Computed values

- In2ZnGeO6 in R3, rhombohedral: r2SCAN, of the electrons alone, at long wavelengths refractive index n 2.076, birefringence δ 0.054
- monoclinic FeAsO4: HSE06, on the structure from r2SCAN+rVV10, of the electrons alone, at long wavelengths refractive index n 1.933, birefringence δ 0.043
- Ti8PbCa3F40 in Cm, monoclinic: PBE0, of the electrons alone, at long wavelengths refractive index n 1.459, birefringence δ 0.012
- ordered Zr0.75Ti0.25O2 in I-42m, tetragonal: r2SCAN, of the electrons alone, at long wavelengths refractive index n 2.292, birefringence δ 0.142
- Ca3BN3 in P4/mmm: r2SCAN, of the electrons alone, at long wavelengths refractive index n 2.211, birefringence δ 0.364
- perovskite WLaN3: HSE06, of the electrons alone, at long wavelengths refractive index n 3.186, birefringence δ 0.402
- Sc2O3 in R-3c, rhombohedral: r2SCAN, of the electrons alone, at long wavelengths refractive index n 2.095, birefringence δ 0.073 [experimental value: Sc2O3 (phase not stated): refractive index = 1.994 (at 589 nm, only one index listed)]
- 8H-TaCrBa2O6: PBEsol+U, on the structure from r2SCAN, of the electrons alone, at long wavelengths refractive index n 2.314, birefringence δ 0.044